{"compound": "tetragonal AuCo2La5", "space_group": "I4/mcm, No. 140", "method": "DFT-r2SCAN", "total DOS at the Fermi energy calculated with SOC [per eV per atom]": 0.79}